Calculated properties

DFT (r2SCAN) run on Σ3 (111) symmetric tilt grain boundary about the [1-10] axis in CsCl-type RuAl, with W substituting for Ru, solute coverage 6.49 atoms/nm² finished: shortest W-Ru distance = 2.36 Å, shortest W-Al distance = 2.68 Å, Bader charge of the W solute = -0.08 e, expansion normal to the boundary, relative to the clean one = 0.30 Å